HgMg3S4 in #31, point defect Ga_Mg (site 2 of 2), 1 in 12 by r²SCAN → energy of substitution 2.87 eV
Ga2ZrHf in #9, point defect Pb_Ga (next to 2 Ga, 3 Hf and 4 Zr), 1 in 16 by PET-OMat-S (machine-learned potential) → energy of substitution 1.42 eV
Sc2CrIr5B2 in P4/mbm, Mo substituting for Cr, 1 in 4 by SevenNet-0 (machine-learned potential) → energy of substitution -0.18 eV
La2Pd3AuP4 in C222, Te substituting for P (site 2 of 3), 1 in 12 by optPBE-vdW (remark: doubtful: it includes the strain energy of another functional's geometry) → energy of substitution 1.22 eV
ZrPtIn5 in P4/mmm, Pd substituting for Pt, 1 in 4 by r²SCAN → energy of substitution 0.17 eV
InVO4 in Cmcm, Ir substituting for In, 1 in 6 by HSE → energy of substitution 2.76 eV
MoZr2HfC4 in #2, point defect Ge_C (next to 2 Hf, 1 Mo and 3 Zr), 1 in 16 by TM (remark: doubtful: it includes the strain energy of another functional's geometry) → energy of substitution 3.08 eV
NaCsC2 in #57, point defect N_C (5-fold site), 1 in 16 by HSE (remark: doubtful: it includes the strain energy of another functional's geometry) → energy of substitution -0.38 eV